Calculated properties

crystal  case  method  remark  ΔE<sub>rxn</sub> (electronic) [eV]  ΔG<sub>rxn</sub> (200 °C, each gas at 1 bar) [eV]  ΔG<sub>rxn</sub> (300 °C, each gas at 1 bar) [eV]  ΔG<sub>rxn</sub> (400 °C, each gas at 1 bar) [eV]
the reaction 1/2 AlH3(N(CH3)3)(g) + 1/2 [Cu(Me-amd)]2(g) → Cu(s) + 1/2 AlH2(Me-amd)(g) + 1/2 HMe-amd(g) + 1/2 N(CH3)3(g)  HMe-amd: N,N'-dimethylacetamidine, Me-amd: N,N'-dimethylacetamidinate  r²SCAN+rVV10//rev-vdW-DF2  this method missed its lab check, putting depositions too far uphill  -1.06  -1.51  -1.61  -1.71
TiSi<sub>2</sub>(s) deposition via Ti(CH<sub>3</sub>CH(CH<sub>3</sub>)O)4(g) + 2 SiH<sub>3</sub>CH<sub>3</sub>(g) → TiSi<sub>2</sub>(s) + 4 CH<sub>3</sub>C(CH<sub>3</sub>)O(g) + 4 H<sub>2</sub>(g) + 2 CH<sub>4</sub>(g)  -  rev-vdW-DF2  this method missed its lab check, putting depositions too far uphill  4.66  -0.64  -1.60  -2.56
reaction Ni(acac)2(g) + 23 O3(g) → Ni(s) + 10 CO2(g) + 23 O2(g) + 7 H2O(g)  acac: acetylacetonate  r²SCAN+rVV10//rev-vdW-DF2  this method missed its lab check, putting depositions too far uphill  -87.81  -98.55  -100.85  -103.09
reaction MoO2(acac)2(g) + 1/3 H2O(g) → Mo(s) + 19/3 CO(g) + 11/3 CH4(g)  acac: acetylacetonate  r²SCAN+rVV10//rev-vdW-DF2  this method missed its lab check, putting depositions too far uphill  7.67  0.72  -0.58  -1.87
the reaction Ir(MeCp)(chd)(g) + 12 H2O(g) → Ir(s) + C6H6(g) + 6 CO2(g) + 33/2 H2(g)  chd: 1,3-cyclohexadiene  r²SCAN+rVV10//rev-vdW-DF2  this method missed its lab check, putting depositions too far uphill  6.02  -2.41  -3.56  -4.75
the reaction WCl6(g) + B2H6(g) → W(s) + 2 BCl3(g) + 3 H2(g)  -  optB88-vdW//rev-vdW-DF2  this method missed its lab check, putting depositions too far uphill  -1.24  -3.44  -3.82  -4.20
reaction Co(Me-amd)2(g) + 4 Zn(C2H5)2(g) → Co(s) + 4 Zn(g) + 10 C2H4(g) + 4 HCN(g) + 7 H2(g)  Me-amd: N,N'-dimethylacetamidinate  optB88-vdW//rev-vdW-DF2  this method missed its lab check, putting depositions too far uphill  14.56  -0.15  -2.76  -5.36
TiCl<sub>4</sub> + NH<sub>3</sub> reaction TiCl<sub>4</sub>(g) + 3/2 NH<sub>3</sub>(g) → TiN(s) + 1/4 NHNH(g) + 4 HCl(g)  -  RPBE//rev-vdW-DF2  this method missed its lab check, putting depositions too far uphill  3.25  1.91  1.71  1.51
reaction Co(acac)3(g) + 2 SiHCl3(g) + 21/2 H2(g) → CoSi2(s) + 2 CH3CCH(g) + 9/2 C2H4(g) + 6 HCl(g) + 6 H2O(g)  acac: acetylacetonate  RPBE//rev-vdW-DF2  this method missed its lab check, putting depositions too far uphill  4.73  0.58  -0.46  -1.45